HfK2O3 in Pnma, No. 62 / HSE06 / formation energy: -2.55 eV per atom
Ba2MgB6O12 in R-3 / HSE06 / computed least direct gap: 7.68 eV
ZrNF in Pmmn, No. 59 / r2SCAN+D4 / density: 5.41 g/cm³
CdI2 in R-3m / r2SCAN+rVV10 / formation energy: -0.71 eV per atom [measured: CdI2 (hexagonal): formation enthalpy = -203.3 kJ/mol, or -0.7024 eV/atom (298 K)]
TbBS3 in Pna2_1, No. 33 / r²SCAN / bulk modulus: 62 GPa
AcRhZn in Pnma, (210) surface / RPBE (remark: on (210), nearest to Ac and Rh) / energy of CH4's fragments side by side in RPBE: 0.70 eV
LaTlTeSe in P3m1, No. 156 / r2SCAN+rVV10 / net magnetic moment: 0.00 μB per atom
SrPdBi in Pnma, (210) surface / r2SCAN+rVV10 / surface energy: 0.83 J/m²
Ag2BaAs2 (103) surface in I4/mmm, No. 139 / PBE / work function: 3.55 eV
Ni3CoB4 (001) surface in Amm2, No. 38 / PET-MAD (on structures that it relaxed, not DFT) / barrier to splitting gaseous H2O by a learned potential, which relaxed the structures: 0.69 eV / barrier to splitting adsorbed H2O by a learned potential, which relaxed the structures: 1.22 eV
Ga8CoLu2 in P4/mmm, No. 123 / r²SCAN / density: 8.61 g/cm³ / energy above competing phases: -2 meV/atom / cohesive energy: 3.74 eV/atom / states at Fermi level: 0.35 per eV per atom
α-CdCs2I4 in P2_1/m, No. 11 / HSE06 / computed band gap: 3.77 eV